Computed values

Heusler GaFe2Ti, neutral vacancy on the Fe sublattice (V(Fe)), 32-atom simulation cell by BEEF-vdW (remark: doubtful) => net spin magnetization integrated over the cell 7.13 Bohr magnetons
tetragonal beryllium cadmium telluride (BeCd3Te4) (space group I-42m, #121) by HSE06 => a 6.331 Å, c 12.58 Å, ρ 5.644 g/cm³, mean NN distance 2.605 Å, min. internuclear distance 2.466 Å
Pd7Te (space group Fm-3m), neutral Pd-on-Te antisite, 32-atom cell, Te-rich by PBEsol => formation energy 0.99 eV
monoclinic barium molybdenum oxide (Ba3MoO6) (space group C2/m, #12) by HSE06 => volume per atom 16.7 Å³ per atom
orthorhombic tantalum tungsten molybdenum silicide (Ta2W2MoSi10) (space group Fmm2, #42), neutral vacancy on the Si sublattice (V(Si)) (next to 3 Mo, 5 Si, 1 Ta and 1 W), 45-atom supercell, referenced to the pure elements by HSE06 (remark: doubtful: it includes the strain energy of another functional's geometry) => formation energy 3.05 eV
rhombohedral AlYCO (space group R-3m, #166) by HSEsol => theoretical bandgap 1.23 eV
rhombohedral lanthanum sesquiselenide (space group R-3c, #167), P atom occupying a Se lattice site (P(Se)), with 16.7% phosphorus by HSE06 => a 7.628 Å, c 19.96 Å, average of the 4 shortest interatomic distances from the doping site 3.008 Å, ΔV_atom/V_atom -0.211 %
chalcopyrite ZGP, Cu atom occupying a Ge lattice site (Cu(Ge)), 1 of 8 replaced by HSE06 => theoretical largest spacing between adjacent energy levels near the Fermi level 1.456 eV [experimental value: undoped ZnGeP2 (chalcopyrite, I-42d): band gap 2.2 eV (298 K)]
orthorhombic Ir10Pd2Sc3La6Sb9 (space group C222, #21), two solute atoms near each other by optPBE-vdW => D(E) averaged from about 0.4 eV below to about 0.4 eV above E_F 0.679 states/eV per atom
tetragonal lanthanum tin selenide (La4SnSe3) (space group I4/mmm, #139), (100) surface plane, 9.2 Å thick layer by PBEsol => E_vac − E_F 3.00 eV
hexagonal intermetallic Mg5Cu (space group P-62m, #189), (10-10) surface plane, 9.2 Å thick layer by rVV10 => D(E) averaged from about 0.2 eV below to about 0.2 eV above E_F 0.475 states/eV per atom
trigonal PtHfSe2Te2 (space group P-3m1, #164) by vdW-DF2 => D(E) averaged from about 0.4 eV below to about 0.4 eV above E_F 0.218 states/eV per atom
rhombohedral barium gold silicide (Ba2AuSi) (space group R3m, #160) by r2SCAN => theoretical bandgap 0.00 eV
NbNi5 (space group F-43m) by r2SCAN => heat of formation -0.18 eV/atom
orthorhombic Li9Si2Ge (space group Immm, #71) by MACE-MPA-0 (machine-learned potential) => G_VRH 18.95 GPa, Hill Young's modulus E_H 47.13 GPa, maximum phonon frequency at Γ (simulation cell) 398.9 cm-1, enthalpy of mixing ΔH_mix from the Fm-3m end members Li3Ge and Li3Si 2.174 meV atom⁻¹, polycrystalline Poisson's ratio ν (Hill average) 0.244, polycrystalline P-wave velocity 5.629 km s⁻¹
trigonal strontium calcium copper arsenide (SrCaCu2As2) (space group P-3m1, #164), Si atom occupying an As lattice site (Si(As)), 1 of 8 replaced by PBEsol+D3(BJ) (remark: doubtful: it includes the strain energy of another functional's geometry) => substitutional energy 1.22 eV